First-principles data

Q: What does r2SCAN+SOC give for monoclinic HfPd (P2_1/m, No. 11)?
A: The near-Fermi-level density of states (DOS, window half-width ≈ 0.2 eV) is 0.582 states/eV per atom and the mean carrier speed at the Fermi energy is 3.279 10⁵ m/s.

Task: estimate the r2SCAN+rVV10 result for tetragonal Ni5GeSn (P4/mmm, No. 123).
Answer: near-Fermi-level density of states (DOS, window half-width ≈ 0.2 eV) 0.505 states/eV per atom

Q: What does r2SCAN+rVV10 give for Ta5Nb (P4/mmm)?
A: The near-Fermi-level density of states (DOS, window half-width ≈ 0.2 eV) is 1.319 states/eV per atom.

Task: estimate the SOGGA result for LuNi2Si2 (I4/mmm) (+1% uniaxial strain along [100]).
Answer: near-Fermi-level density of states (DOS, window half-width ≈ 0.2 eV) 0.593 states/eV per atom, E(ε) − E(0) 0.770 meV per atom and applied uniaxial stress (σ > 0 for tension) 1.919 GPa

Task: estimate the PBEsol result for VCrB2 (Amm2) (at 10 GPa).
Answer: near-Fermi-level density of states (DOS, window half-width ≈ 0.2 eV) 0.526 states/eV per atom and mean carrier speed at the Fermi energy 3.660 10⁵ m/s

Task: estimate the PBEsol result for monoclinic Sn5C4Ge (Cm, No. 8).
Answer: near-Fermi-level density of states (DOS, window half-width ≈ 0.2 eV) 0.097 states/eV per atom

Task: estimate the LDA+U result for orthorhombic Ca2AgMg (Amm2, No. 38).
Answer: near-Fermi-level density of states (DOS, window half-width ≈ 0.2 eV) 0.730 states/eV per atom and mean carrier speed at the Fermi energy 4.769 10⁵ m/s

Q: What does HSE06 give for orthorhombic TiMoGe (Pmm2, No. 25) (with the lattice vectors of TiNbGe)?
A: The near-Fermi-level density of states (DOS, window half-width ≈ 0.2 eV) is 0.373 states/eV per atom.

Q: What does TM give for tetragonal tin monoselenide (I4/mmm, No. 139) (P = 2 GPa)?
A: The near-Fermi-level density of states (DOS, window half-width ≈ 0.2 eV) is 0.160 states/eV per atom and the mean carrier speed at the Fermi energy is 5.370 10⁵ m/s.

Q: What does r2SCAN give for cubic Mg3Ca (Fm-3m, No. 225)?
A: The near-Fermi-level density of states (DOS, window half-width ≈ 0.2 eV) is 0.530 states/eV per atom, the mean carrier speed at the Fermi energy is 6.757 10⁵ m/s, the isotropically averaged Drude plasma energy is 5.006 eV and the orientation-averaged ρλ product is 15.16 10⁻¹⁶ Ω m².

Task: estimate the SOGGA result for tetragonal aluminum phosphide (I4/m, No. 87) (P = 1 GPa).
Answer: near-Fermi-level density of states (DOS, window half-width ≈ 0.2 eV) 0.325 states/eV per atom

Q: What does r2SCAN give for cubic Ta3Pd (Pm-3n, No. 223)?
A: The near-Fermi-level density of states (DOS, window half-width ≈ 0.2 eV) is 1.006 states/eV per atom.

Q: What does AM05 give for TaTiC2 (Pmmn)?
A: The near-Fermi-level density of states (DOS, window half-width ≈ 0.2 eV) is 0.292 states/eV per atom.

Task: estimate the LDA result for rhombohedral Ir3Au (R-3m, No. 166) (+2% biaxial strain parallel to (0001)).
Answer: near-Fermi-level density of states (DOS, window half-width ≈ 0.2 eV) 0.906 states/eV per atom, mean carrier speed at the Fermi energy 5.282 10⁵ m/s, E(ε) − E(0) 22.80 meV per atom and mean in-plane stress σ_∥ (positive = tensile) 11.70 GPa

Task: estimate the r2SCAN+SOC result for ScZrV2P2 (I4mm).
Answer: near-Fermi-level density of states (DOS, window half-width ≈ 0.2 eV) 0.387 states/eV per atom

Q: What does rMS-RPBEl give for CoPdNi2 (R3m)?
A: The near-Fermi-level density of states (DOS, window half-width ≈ 0.2 eV) is 1.098 states/eV per atom, the mean carrier speed at the Fermi energy is 3.189 10⁵ m/s, the degree of spin polarisation around E_F is -68.25 % and the maximum local spin moment is 1.962 Bohr magnetons.

Q: What does r2SCAN+rVV10 give for tetragonal Si3CGe2 (I-4m2, No. 119)?
A: The near-Fermi-level density of states (DOS, window half-width ≈ 0.2 eV) is 0.042 states/eV per atom.

Task: estimate the LDA result for CaMgLuWO6 (Cm).
Answer: near-Fermi-level density of states (DOS, window half-width ≈ 0.2 eV) 0.492 states/eV per atom

Q: What does rVV10 give for Hf2CAs (R3m)?
A: The near-Fermi-level density of states (DOS, window half-width ≈ 0.2 eV) is 0.613 states/eV per atom and the mean carrier speed at the Fermi energy is 3.885 10⁵ m/s.

Q: What does r2SCAN give for rhombohedral Nb3Mo3PtAl (R3, No. 146) (remark: doubtful: the average over energy may be far from the value at the Fermi level itself, and can even change the other way)?
A: The near-Fermi-level density of states (DOS, window half-width ≈ 0.2 eV) is 1.149 states/eV per atom.

Task: estimate the PBEsol result for orthorhombic Si2Ge3C (Imm2, No. 44) (shear strain of +0.75% between the [010] and [100] directions).
Answer: near-Fermi-level density of states (DOS, window half-width ≈ 0.2 eV) 0.050 states/eV per atom, E(ε) − E(0) 0.154 meV per atom and shear component of the stress tensor 0.370 GPa

Q: What does LDA give for cubic ZrIr2In (Fm-3m, No. 225)?
A: The near-Fermi-level density of states (DOS, window half-width ≈ 0.2 eV) is 0.963 states/eV per atom and the mean carrier speed at the Fermi energy is 3.052 10⁵ m/s.

Task: estimate the r2SCAN result for orthorhombic Cu2ZnPbS2Se2 (Fmm2, No. 42) (with the lattice vectors of Cu2ZnGeS2Se2).
Answer: near-Fermi-level density of states (DOS, window half-width ≈ 0.2 eV) 0.179 states/eV per atom

Q: What does r2SCAN give for tetragonal tantalum monoxide (P4/nmm, No. 129)?
A: The near-Fermi-level density of states (DOS, window half-width ≈ 0.2 eV) is 0.621 states/eV per atom and the mean carrier speed at the Fermi energy is 4.078 10⁵ m/s.